Calculated properties

FeCrTe$_5$ (Pnnm, no. 58) by r²SCAN+rVV10 → maximum magnetic moment on an individual atom 3.05 μB, spontaneous magnetization 0.00 T, absolute spin polarisation at the Fermi level 0.00 %, ferromagnetic stabilization energy relative to the lowest competing magnetic order -39 meV per magnetic atom
Zn$_3$RuO$_5$ (Pmn2$_1$, no. 31) by r²SCAN → maximum magnetic moment on an individual atom 1.03 μB, spontaneous magnetization 0.00 T, absolute spin polarisation at the Fermi level 0.00 %, ferromagnetic stabilization energy relative to the lowest competing magnetic order -68 meV per magnetic atom
Ba$_7$Cu$_3$Nb$_4$O$_{21}$ (R3, no. 146) by r²SCAN (remark: the magnetic order is undecided) → maximum magnetic moment on an individual atom 0.80 μB, spontaneous magnetization 0.02 T, ferromagnetic stabilization energy relative to the lowest competing magnetic order -106 meV per magnetic atom
LaFe2SiC (Cmcm) by r²SCAN → maximum magnetic moment on an individual atom 2.19 μB, spontaneous magnetization 0.00 T, absolute spin polarisation at the Fermi level 0.00 %, ferromagnetic stabilization energy relative to the lowest competing magnetic order -153 meV per magnetic atom
Ti2VCoZnSi (Pmmn) by r²SCAN (remark: the magnetic order is undecided) → maximum magnetic moment on an individual atom 1.63 μB, spontaneous magnetization 0.00 T, absolute spin polarisation at the Fermi level 0.00 %, ferromagnetic stabilization energy relative to the lowest competing magnetic order -8 meV per magnetic atom
Ga$_2$TaTe$_5$ (Amm2, no. 38) by r²SCAN+rVV10 → maximum magnetic moment on an individual atom 0.48 μB, spontaneous magnetization 0.00 T, absolute spin polarisation at the Fermi level 0.00 %, ferromagnetic stabilization energy relative to the lowest competing magnetic order -14 meV per magnetic atom
Ti$_4$Mn$_4$Al (P3m1, no. 156) by r²SCAN → maximum magnetic moment on an individual atom 3.05 μB, spontaneous magnetization 0.00 T, absolute spin polarisation at the Fermi level 0.00 %, ferromagnetic stabilization energy relative to the lowest competing magnetic order -8 meV per magnetic atom
Fe$_{10}$Ge$_3$Si$_3$ (P$\bar{6}$2m, no. 189) by r²SCAN → maximum magnetic moment on an individual atom 2.73 μB, spontaneous magnetization 1.26 T, absolute spin polarisation at the Fermi level 45 %, ferromagnetic stabilization energy relative to the lowest competing magnetic order 22 meV per magnetic atom